crystal & symmetry & system & measured & functional & remark & result \\
\hline
Co$_4$HfZrSi$_4$ & Cmmm & - & - & PBEsol & - & a 5.228 Å; b-axis length 9.552 Å; lattice parameter c 5.228 Å; mass density 7.858 g/cm^3; avg. NN distance r$_{NN}$ 2.346 Å; average distance from Co to its 4 nearest neighbors 2.217 Å \\
ScLaBiFeO$_6$ & R3 & - & - & r2SCAN & not the ground state & elastic Debye temperature θ$_D$ 426.4 K \\
Zr$_3$SnO$_8$ & I-42m & - & - & rigid-ion Morse (force field) & - & highest zone-center phonon frequency of the computed cell 895.3 cm-1 \\
white tin (tin) & - & (110)-oriented surface, t$_{film}$ = 10.5 Å & Sn (I41/amd): mean surface energy 0.685 J/m² (solid-vapour, at the melting point) & PBE & - & surface energy γ 0.47 J/m² \\
BaPbNb$_2$O$_6$ & P4/mmm & neutral lead-site vacancy, 40-atom host supercell & - & r2SCAN & - & mean density of states in a window of roughly ±0.4 eV centred on E$_F$ 0.248 states/eV per atom \\
MoTe4Br & P-1 & sheet, 1 layer & - & LDA & - & ionization energy 5.26 eV \\
Cd$_2$ZnTe$_3$ & C2 & - & - & PBEsol & - & reciprocal of the direction-averaged inverse hole effective mass 0.179 m_e; G$_{VRH}$ 16.83 GPa; Young's modulus E in the Hill approximation 44.78 GPa; Voigt-Reuss-Hill Poisson ratio ν$_{VRH}$ 0.330; isotropic aggregate V$_P$ 3.373 km/s; aggregate shear-wave velocity V$_S$ 1.698 km/s \\
MoCo$_2$B$_4$ & - & thin (001)-oriented layer, ca. 12 Å thick, outermost cobalt exchanged for ruthenium & - & WC & - & E$_{vac}$ − E$_F$ 5.12 eV \\
tetragonal thallium indium ditelluride(101) slab & I4/mcm & t$_{film}$ = 10.9 Å & - & HSE06@PBE & - & ionization energy 5.16 eV \\
MgSiO3 & C2/m & (100) surface, 20.8 Å film & - & PBE+D3(BJ) & doubtful: it includes the strain energy of another functional's geometry & surface energy γ 1.37 J/m² \\
LaAlTe3 & I-4m2 & - & - & PBEsol & - & a 4.395 Å; lattice parameter c 18.71 Å \\
Ti$_2$N$_2$O(110) slab & Cmc2$_1$ & t$_{film}$ = 5.1 Å & - & PBEsol & - & conduction band minimum below the vacuum level 2.58 eV \\
Al$_4$Sb$_3$N & P-43m & - & - & LDA & - & heat of formation -0.21 eV per atom \\
Co$_2$Pd(110) slab & I4/mmm & t$_{film}$ = 9.2 Å & - & PBEsol & - & total magnetic moment per atom 1.31 μB per atom \\
InGaS$_3$ & R3c & - & - & SevenNet-l3i5+D3(BJ) (machine-learned potential) & - & compression modulus 70 GPa \\
MoReS$_2$Te$_2$(110) slab & Imm2 & t$_{film}$ = 5.1 Å & - & rev-vdW-DF2 & doubtful: it includes the strain energy of another functional's geometry & surface energy γ 0.73 J/m² \\
SrSnP & P4/nmm & - & - & PBEsol & - & heat of formation -0.77 eV per atom \\
Zn3SeTe2 & Cm & - & - & PET-OMat-S+D3(BJ) (machine-learned potential) & - & compression modulus 52 GPa \\
NbGeSb & P4/nmm & (100) surface, 3.7 Å film & - & PBEsol & - & mean density of states in a window of roughly ±0.2 eV centred on E$_F$ 1.042 states/eV per atom \\
Cd5AgIn2 & I4/mmm & - & - & r2SCAN & - & average volume per atom 21.9 A^3/atom \\
B1 lead telluride & - & - & formation enthalpy -70.91 kJ/mol (altaite, 298 K) & LDA & doubtful: it includes the strain energy of another functional's geometry & heat of formation -0.35 eV per atom \\
MnCo$_2$Ni & Pmm2 & neutral antisite nickel on the cobalt sublattice (next to 6 Co, 4 Mn and 2 Ni), 32-atom host supercell & - & r2SCAN & - & mean density of states in a window of roughly ±0.4 eV centred on E$_F$ 0.791 states/eV per atom; spin polarization P close to the Fermi level -56.64 %; total spin magnetic moment of the cell 60.46 μ_B; largest atomic spin magnetic moment 3.405 μ_B \\
In$_2$AlPAs$_2$(010) slab & Imm2 & t$_{film}$ = 6.2 Å & - & r2SCAN & - & computed energy band gap 0.85 eV \\
TiPtSi & Pnma & - & - & HSE06 & - & computed HOMO-LUMO gap 0.090 eV \\